First-principles data

crystal & symmetry & system & method & result \\
\hline
Zr2Si (dizirconium silicide) & I4/mcm & - & rVV10 & density of states N(E) averaged over approximately EF ± 0.2 eV 0.528 states/eV per atom \\
Nb7Pt & I4/mmm & - & GGA-PBEsol & density of states N(E) averaged over approximately EF ± 0.2 eV 0.790 states/eV per atom \\
Sc4As2SbSe & P2/m & +2.4% biaxial strain in the (001) plane & r²SCAN & density of states N(E) averaged over approximately EF ± 0.2 eV 0.297 states/eV per atom; strain energy per atom 11.50 meV atom⁻¹; ⟨σ∥⟩ (tension positive) 3.508 GPa \\
Ni2AgAl5 & P2 & - & v2-sregTM & density of states N(E) averaged over approximately EF ± 0.2 eV 0.323 states/eV per atom \\
CoSn2 (cobalt distannide) & I4/mcm & -2.25% uniaxial strain along [001], other dimensions held & vdW-DF3-opt2 & density of states N(E) averaged over approximately EF ± 0.2 eV 0.465 states/eV per atom \\
NbPt2SSe5 & Cm & - & DFT-LDA & density of states N(E) averaged over approximately EF ± 0.2 eV 0.442 states/eV per atom \\
CrPt6Sn & P4/mmm & - & GGA-PBEsol & density of states N(E) averaged over approximately EF ± 0.2 eV 1.060 states/eV per atom; spin polarization near the Fermi level 55.47 %; max. atomic spin moment ms 2.700 Bohr magnetons \\
TiPdGeSi & Pmn21 & on the lattice of TiNiGeSi & r²SCAN & density of states N(E) averaged over approximately EF ± 0.2 eV 0.297 states/eV per atom \\